r²SCAN predicts that GeScBiS2Te2 (space group No. 25) (superlattice with 2/2 periodicity) has a V/N of 29.3 Å³/atom.
HSE predicts that Mg2Ag2AsP (space group No. 129) (superlattice with 4/4 periodicity) has a theoretical Eg of 0.00 eV.
HSE gives Mg2Zn2S2SeTe (space group No. 25) (superlattice with 1/1 periodicity) a mean nearest-neighbour (NN) distance of magnesium for a coordination number of 4 of 2.555 Å.
PET-OMat-S (machine-learned potential) gives Sr2Fe2As2N (space group No. 12) a V/N of 18.8 Å³/atom.
GGA-PBEsol predicts that a free-standing 2D crystal of Sb2S2Te (parallel bilayer, S-on-Sb stacking) has a theoretical minimum vertical band gap of 1.018 eV.
r²SCAN predicts that Mo3W3Ge2 (space group No. 155) (superlattice with 1/1 periodicity) has a density ρ of 13.44 g/cc, a ⟨dNN⟩ of 2.547 Å, an a of 7.006 Å, a lattice constant c of 8.582 Å, a mean nearest-neighbour (NN) distance of molybdenum for a coordination number of 14 of 2.879 Å and a mean nearest-neighbour (NN) distance of tungsten for a coordination number of 14 of 2.879 Å.
r²SCAN predicts that Ir4CoPtNi2 (space group P-4m2) (2 + 2 superlattice) has a density of electronic states g(E) within roughly 0.4 eV on either side of the Fermi level of 1.190 states/eV per atom.
PBEsol+DMFT gives 2H-NbS2 (space group No. 194) a largest long-lived d-shell local moment in the paramagnetic state of 0.262 Bohr magnetons, a max. instantaneous d moment of 1.690 Bohr magnetons and a quasi-particle mass in units of the bare band mass of 1.178.
r²SCAN gives InAl2GaAs2Sb2 (space group P1) (remark: doubtful) a me* of 0.08 m_e.
DFT-LDA predicts that B2 NiGa has a theoretical Eg of 0.00 eV.
MS-B86bl gives PtAlIn (space group No. 129) (superlattice with 1/1 periodicity) a V/N of 19.5 Å³/atom.
r²SCAN gives Cr2CN (space group No. 187) (superlattice with 1/1 periodicity) a reflectivity at 589 nm of 63.34 %, a refractive index at 589 nm of 3.744, a refractive index at 193 nm of 2.350 and a k at 193 nm of 2.401.